## YNiGe (Pnma)
DFT (r2SCAN) results
plasma energy ħω_p along a: 3.2 eV
Drude plasma frequency along b: 4.3 eV
plasma energy along the c axis: 3.3 eV

## Ca2Ni12P7 (P-6)
DFT (r2SCAN) results
plasma energy ħω_p along a: 1.9 eV
plasma energy along the c axis: 3.5 eV

## SrIn2 (P63/mmc)
DFT (r2SCAN) results
plasma energy ħω_p: 1.6 eV
⟨v_F²⟩^(1/2): 0.55 ×10⁶ m/s
logarithmic moment ωln of the Eliashberg function: 10 meV
α²F(ω)/ω-weighted RMS phonon energy: 12 meV
electron-phonon coupling constant λ times mean square phonon energy: 13 meV²
phonon energy ħω where cumulative λ(ω) reaches λ/2: 11 meV

## α-V3S
DFT (r2SCAN) results
plasma energy ħω_p: 2.0 eV
⟨v_F²⟩^(1/2): 0.15 ×10⁶ m/s
DOS at EF summed over both spin channels: 0.78 per eV per atom
λ: 0.62
transport EPC parameter: 0.64
phonon energy at 50% of the integrated transport EPC strength λtr: 25 meV

## CaPtSi3 (I4mm)
DFT (r2SCAN) results
plasma energy ħω_p: 4.8 eV
⟨v_F²⟩^(1/2): 0.76 ×10⁶ m/s
DOS at EF summed over both spin channels: 0.27 per eV per atom
λ: 0.51
transport EPC parameter: 0.50
phonon energy at 50% of the integrated transport EPC strength λtr: 20 meV

## Hf6RhSb2 (P-62m)
PBEsol + spin-orbit coupling results
plasma energy ħω_p: 3.4 eV
⟨v_F²⟩^(1/2): 0.40 ×10⁶ m/s
DOS at EF summed over both spin channels: 0.55 per eV per atom
λ: 0.37
transport EPC parameter: 0.44
phonon energy at 50% of the integrated transport EPC strength λtr: 11 meV

## TiP-type HfAs
DFT (r2SCAN) results
plasma energy ħω_p along a: 3.4 eV
plasma energy along the c axis: 2.4 eV

## BaRhIn2 (Cmcm)
DFT (r2SCAN) results
plasma energy ħω_p along a: 4.3 eV
Drude plasma frequency along b: 3.0 eV
plasma energy along the c axis: 4.1 eV

## Cu6Zn (R-3)
DFT (r2SCAN) results
plasma energy ħω_p: 9.2 eV
⟨v_F²⟩^(1/2): 1.17 ×10⁶ m/s
logarithmic moment ωln of the Eliashberg function: 17 meV
α²F(ω)/ω-weighted RMS phonon energy: 20 meV
electron-phonon coupling constant λ times mean square phonon energy: 63 meV²
phonon energy ħω where cumulative λ(ω) reaches λ/2: 18 meV

## LaNiZn (P-62m)
DFT (r2SCAN) results
plasma energy ħω_p: 3.6 eV
⟨v_F²⟩^(1/2): 0.36 ×10⁶ m/s
DOS at EF summed over both spin channels: 0.78 per eV per atom
λ: 0.92
transport EPC parameter: 0.91
phonon energy at 50% of the integrated transport EPC strength λtr: 9.3 meV

## CuAuSn (I4/mmm)
DFT (r2SCAN) results
plasma energy ħω_p: 7.4 eV
⟨v_F²⟩^(1/2): 1.14 ×10⁶ m/s
DOS at EF summed over both spin channels: 0.29 per eV per atom
λ: 0.47
transport EPC parameter: 0.49
phonon energy at 50% of the integrated transport EPC strength λtr: 7.0 meV

## CaPd4Si2 (P4_2/mnm)
DFT (r2SCAN) results
plasma energy ħω_p: 4.6 eV
⟨v_F²⟩^(1/2): 0.50 ×10⁶ m/s
DOS at EF summed over both spin channels: 0.52 per eV per atom
λ: 0.39
transport EPC parameter: 0.42
phonon energy at 50% of the integrated transport EPC strength λtr: 16 meV

## YAuAl3 (I4mm)
PBEsol + spin-orbit coupling results
plasma energy ħω_p along a: 4.4 eV
plasma energy along the c axis: 3.1 eV

## Ti4AuInN2 (P-6m2)
DFT (r2SCAN) results
plasma energy ħω_p along a: 3.6 eV
plasma energy along the c axis: 2.5 eV

## Fe6Si2B (P-62m)
DFT-PBEsol results
Drude plasma energy ħω_p in the majority-spin channel: 3.0 eV
majority-spin DOS at EF: 0.20 per eV per atom
majority-spin electron–phonon coupling constant λ: 0.24
majority-spin transport electron-phonon coupling constant: 0.26
ħω_p (minority spin): 1.3 eV
minority-spin electronic density of states N_↓(EF): 0.46 per eV per atom

## W2N (P6_3/mmc)
PBEsol + spin-orbit coupling results
plasma energy ħω_p: 4.8 eV
⟨v_F²⟩^(1/2): 0.45 ×10⁶ m/s
DOS at EF summed over both spin channels: 0.53 per eV per atom
λ: 0.48
transport EPC parameter: 0.51
phonon energy at 50% of the integrated transport EPC strength λtr: 21 meV